We ran r2SCAN on HSE06 geometries on Mg on Si's site next to S on C's site in 4H-SiC (space group P63mc) (4H polytype, charge +1, spin 1/2, on the quasi-cubic site of C and the quasi-cubic site of Si, about C1 symmetry, nucleus: Si with 4 C at 1.85 to 1.90 Å, 1.85 Å from the atom with the most spin) (remark: the isotropic part lacks core polarization) and found that its isotropic ²⁹Si hyperfine coupling a is 22.8 MHz and its axial ²⁹Si hyperfine coupling b (A∥ = a + 2b) is -0.36 MHz. When Re in an interstitial position in c-Si (charge 0, spin 1/2, about D2 symmetry, nucleus: Si with 4 Si at 2.35 to 2.36 Å, 4.5 Å from the atom with the most spin, mean of 4 alike, the higher in axial coupling's size of 2 such) is calculated with DD-PBE0 on HSE06 geometries (remark: the isotropic part lacks core polarization), the isotropic ²⁹Si hyperfine coupling a is -22.7 MHz and the axial ²⁹Si hyperfine coupling b (A∥ = a + 2b) is -0.61 MHz.